{"compound": "α-cristobalite SiO2(101) with 4.9 single silanols per nm²", "system": "band of the Si-O stretch of O bonded to Mo and Si (mixed with the rock of CH3 bonded to N; one mode per cell) at the reacting site after the step O-H* + Mo(NtBu)2(NMe2)2 → O-Mo(NtBu)2(NMe2)* + HNMe2, 1.6 nm² cell", "method": "DFT-PBEsol", "remark": "such values missed their lab check in r2SCAN+rVV10; the product may have lower forms", "harmonic wavenumber [1/cm]": 1036}